Q: What does SevenNet-l3i5 (machine-learned potential) give for gallium antimonate (GaSbO₄) (space group C2/m)?
A: The lowest ω_opt(Γ) (< 0 if imaginary) is 101.9 1/cm.